First-principles data

With ωB97X-D3(BJ), we obtain for the reactant complex (RC) for the ligand-exchange reaction ScBr3 + Al(CH3)3 → Sc(CH3)Br2 + Al(CH3)2Br in the gas phase (singlet) a Al-Br distance (bond that the reaction forms) of 5.41 Å and a Al-Br Mayer bond order (bond that the reaction forms) of 0.00.